DFT (r2SCAN) gives a random alloy of SrZr0.75Sn0.25O3 (I4/mcm) (remark: The cell didn't keep the structure that is given, since the atoms of one kind of site moved 0.35 Å together, so its values are those of a distorted form) a mixing energy of -11.0 meV atom⁻¹, an interaction parameter Ω of -0.294 eV per shared site, a density ρ of 5.64 g/cm3 and a relative volume of mixing ΔV_mix/V_Vegard of 0.1 %.

r²SCAN+rVV10 gives a random mixed crystal of CdSn0.5Si0.5As2 (I-42d, tetragonal) a mixing energy of 9.9 meV atom⁻¹, an interaction parameter Ω of 0.159 eV per shared site, a density ρ of 5.41 g/cm3 and a relative volume of mixing ΔV_mix/V_Vegard of -0.1 %.

r²SCAN+rVV10 gives a random alloy of GeSe0.75S1.25 (I-42d) a mixing energy of 5.5 meV atom⁻¹, an interaction parameter Ω of 0.035 eV per shared site, a density ρ of 3.84 g/cm3 and a relative volume of mixing ΔV_mix/V_Vegard of 0.5 %.

r²SCAN+rVV10 predicts that a random mixed crystal of ZnCdTe (75% Zn) (P63mc, hexagonal) has a mixing energy of 7.9 meV atom⁻¹, an interaction parameter Ω of 0.085 eV per shared site, a density ρ of 5.74 g/cm3 and a relative volume of mixing ΔV_mix/V_Vegard of -0.1 %.

r²SCAN+rVV10 gives a random mixed crystal of HgTeS (62.9% S) (F-43m, cubic) a mixing energy of 18.2 meV atom⁻¹, an interaction parameter Ω of 0.156 eV per shared site, a density ρ of 7.78 g/cm3 and a relative volume of mixing ΔV_mix/V_Vegard of -0.6 %.

DFT (r2SCAN) gives a random alloy of Sc1.8In0.2Si2O7 (C2/m) a mixing energy of 0.9 meV atom⁻¹, an interaction parameter Ω of 0.053 eV per shared site, a density ρ of 3.55 g/cm3 and a relative volume of mixing ΔV_mix/V_Vegard of 0.0 %.

DFT (r2SCAN) gives a random mixed crystal of Hf2Ge0.5Si0.5 (I4/mcm, tetragonal) a mixing energy of 0.8 meV atom⁻¹, an interaction parameter Ω of 0.010 eV per shared site, a density ρ of 11.95 g/cm3 and a relative volume of mixing ΔV_mix/V_Vegard of 0.0 %.

DFT (r2SCAN) predicts that a random mixed crystal of Sr0.25Ca0.75WO4 (I41/a, tetragonal) has a mixing energy of 4.8 meV atom⁻¹, an interaction parameter Ω of 0.152 eV per shared site, a density ρ of 6.19 g/cm3 and a relative volume of mixing ΔV_mix/V_Vegard of 0.1 %.

DFT (r2SCAN) gives a random mixed crystal of Mg2Si0.257Sn0.743 (Fm-3m, cubic) a mixing energy of 11.3 meV atom⁻¹, an interaction parameter Ω of 0.177 eV per shared site, a density ρ of 3.25 g/cm3 and a relative volume of mixing ΔV_mix/V_Vegard of 0.2 %.

r²SCAN+U gives a random alloy of V1.75In0.25O3 (C2/c) a mixing energy of 23.8 meV atom⁻¹, an interaction parameter Ω of 0.544 eV per shared site, a density ρ of 5.26 g/cm3 and a relative volume of mixing ΔV_mix/V_Vegard of 0.1 %.

r²SCAN+U predicts that a random mixed crystal of GdV0.75Fe0.25O3 (Pnma, orthorhombic) has a mixing energy of 3.7 meV atom⁻¹, an interaction parameter Ω of 0.098 eV per shared site, a net spin magnetization of 0.00 Bohr magnetons per atom, a density ρ of 7.41 g/cm3 and a relative volume of mixing ΔV_mix/V_Vegard of 0.0 %.

r²SCAN+rVV10 predicts that a random mixed crystal of Zr(S0.936O0.064)2 (P-3m1, trigonal) has a mixing energy of 8.4 meV atom⁻¹, an interaction parameter Ω of 0.209 eV per shared site, a density ρ of 3.77 g/cm3 and a relative volume of mixing ΔV_mix/V_Vegard of 1.5 %.